DFT results

## F-terminated α-cristobalite SiO2(101) (4.9 F/nm²), C atom (in C2H6N; bonded to 3 H and N; one of 2 alike) of reacted Zr(NMe2)4 (split into C6H18FN3Zr (with F from the slab, on O and Si) and C2H6N (on Si)), coverage 0.61 per nm²
r²SCAN ΔSCF on r²SCAN+rVV10 geometries results
remark: not checked against measurements; other products may be lower
shift in C 1s binding energy from C bonded to 3 H and N in gas-phase Zr(NMe2)4 (mean over 8 atoms): 0.91 eV
initial-state part of the C 1s shift (relative to C bonded to 3 H and N in gaseous Zr(NMe2)4, a mean over 8 such atoms): 1.52 eV
final-state effect on the C 1s BE shift relative to C bonded to 3 H and N in gaseous Zr(NMe2)4, an average over 8 such atoms: -0.61 eV

## Ru(0001) surface with a monolayer of hydrogen adsorbed at fcc hollow sites, C atom (bonded to 3 H and C; one of 3 alike) of intact adsorbed (3-aminopropyl)triethoxysilane, coverage 0.63 per nm²
RPBE ΔSCF on r²SCAN+rVV10 geometries results
remark: not checked against measurements; at best metastable, as a reacted form is lower
core-level C 1s binding-energy shift (relative to C bonded to 3 H and C in gaseous APTES, after adding the adsorbate-free surface's work function): -0.53 eV

## β-Si3N4(0001) surface with 6.0 OH and 6.0 NH groups per nm², C atom (in C11H24HfN3; bonded to 3 H and N; one of 6 alike) of reacted HfCp(NMe2)3 (turned into C11H24HfN3 (with H from the slab, on O)), coverage 0.67 per nm²
HSE06 ΔSCF on r²SCAN+rVV10 geometries results
remark: not checked against measurements; the surface is metastable, as it has a lower form; other products may be lower
binding-energy shift of the C 1s photoelectron line from that of C with 3 H and one N as bonded neighbours in the gaseous HfCp(NMe2)3 precursor: -0.05 eV

## bare Pt(111) surface, C atom (bonded to 2 H, C and S) of intact adsorbed EtSH, coverage 0.94 per nm²
PBEsol ΔSCF on r²SCAN+rVV10 geometries results
remark: not checked against measurements
core-level C 1s binding-energy shift (relative to C bonded to 2 H, C and S in gaseous EtSH, after adding the adsorbate-free surface's work function): -0.91 eV

## clean MgO(100) surface, C atom (bonded to O and Mo, and to O of the surface) of intact adsorbed Mo(CO)6, coverage 0.71 per nm²
PBEsol ΔSCF on r²SCAN+rVV10 geometries results
remark: not checked against measurements; a bond of the surface opens; less sure, as electrons probably drifted into a level that the hole pulls down
C 1s binding energy shift referenced to the C bonded to O and Mo in gas-phase hexacarbonylmolybdenum: -1.92 eV

## Si(100)-(2×1) with the dangling bond of every dimer atom saturated by one H, C atom (in C3H8N; bonded to 3 H and N) of the adsorbed product of the step Si-H* + Hf(NEtMe)4 → Si-NEtMe* + HfH(NEtMe)3, coverage 0.85 per nm²
HSE06 ΔSCF on r²SCAN+rVV10 geometries results
remark: not checked against measurements; the product may have lower forms
core-level shift of C 1s, referenced to C bonded to 3 H and N in isolated Hf(NEtMe)4, mean of 4 such atoms: -0.61 eV

## clean TiN(100) surface, C atom (bonded to H, 2 C and Hf; one of 10 alike) of intact adsorbed HfCp2Cl2, coverage 0.86 per nm²
PBEsol ΔSCF on r²SCAN+rVV10 geometries results
remark: not checked against measurements; the hole is probably overscreened in this small cell; a charge-transfer final state, so the main line may lie higher
core-level C 1s binding-energy shift (relative to C bonded to H, 2 C and Hf in gaseous HfCp2Cl2, after adding the adsorbate-free surface's work function): -2.29 eV

## fluorinated anatase TiO2 (101) with 5.2 terminal F per nm² plus 5.2 bridging F per nm², C atom (bonded to H and 2 C) of intact adsorbed acetylacetone (enol), coverage 0.86 per nm²
PBEsol ΔSCF on r²SCAN+rVV10 geometries results
remark: not checked against measurements; a bond of the surface opens
C 1s binding energy shift relative to C bonded to H and 2 C in gas-phase acetylacetone: 1.05 eV

## bare (100) face of diamond, reconstructed 2×1 with symmetric dimers, C atom (in C8H23HfN4; bonded to 3 H and N; one of 7 alike) of reacted Hf(NMe2)4 (split into C8H23HfN4 (on C) and H (on C)), coverage 0.99 per nm²
PBEsol ΔSCF on r²SCAN+rVV10 geometries results
remark: not checked against measurements; other products may be lower
core-level C 1s binding-energy shift relative to C bonded to 3 H and N in gaseous Hf(NMe2)4, a mean over 8 such atoms: 0.15 eV

## a-InGaZnO4 (6.9 OH/nm²), C atom (in C8H18N2W; bonded to 3 H and C; one of 6 alike) of the adsorbed product of the step O-H* + O-W(NtBu)2(NMe2)* → (O)2W(NtBu)2* + HNMe2 (earlier: W(NtBu)2(NMe2)2 binds at O-H and loses NMe2 as HNMe2), coverage 0.86 per nm²
HSE06 ΔSCF on r²SCAN+rVV10 geometries results
remark: not checked against measurements; one small patch, and a learned potential made the glass; the surface is metastable, as it has a lower form; the product may have lower forms
core-level C 1s binding-energy shift (relative to C bonded to 3 H and C in gaseous W(NtBu)2(NMe2)2): -0.14 eV

## hydroxylated bixbyite In2O3(111) surface with 3.4 bridging OH groups per nm², C atom (in C5HF6O2; bonded to O and 2 C; one of 2 alike) of reacted hexafluoroacetylacetone (enol) (split into C5HF6O2 (on In) and H (on O)), coverage 0.56 per nm²
r²SCAN ΔSCF on r²SCAN+rVV10 geometries results
remark: not checked against measurements; other products may be lower; less sure, as electrons probably drifted into a level that the hole pulls down
core-level C 1s binding-energy shift (relative to C bonded to O and 2 C in gaseous Hhfac, a mean over 2 such atoms): -2.61 eV
final-state (screening) part of the C 1s shift (relative to C bonded to O and 2 C in gaseous Hhfac, a mean over 2 such atoms): -1.76 eV

## bare W(110) surface, C atom (in C6H18N3Ti; bonded to 3 H and N; one of 6 alike) of the adsorbed product of the step Ti(NMe2)4 → Ti(NMe2)3* + NMe2*, coverage 0.88 per nm²
r²SCAN ΔSCF on r²SCAN+rVV10 geometries results
remark: not checked against measurements; the product may have lower forms
core-level C 1s binding-energy shift (relative to C bonded to 3 H and N in gaseous Ti(NMe2)4, a mean over 8 such atoms, after adding the adsorbate-free surface's work function): -0.64 eV
initial-state part of the C 1s shift (relative to C bonded to 3 H and N in gaseous Ti(NMe2)4, a mean over 8 such atoms, after adding the adsorbate-free surface's work function): 1.55 eV
final-state (screening) part of the C 1s shift (relative to C bonded to 3 H and N in gaseous Ti(NMe2)4, a mean over 8 such atoms, after adding the adsorbate-free surface's work function): -2.19 eV